First-principles data

DFT-HSE06 gives an O vacancy with 2 N in place of 2 O beside it near the interface of amorphous SiO2 on amorphous InGaZnO4 (2.2 Å into the amorphous InGaZnO4 from interface 1) (remark: one site in one model; the glass itself may hold the carrier; this method missed its lab check) an E(+1/0) − EV, with EV of amorphous InGaZnO4 of 1.63 eV.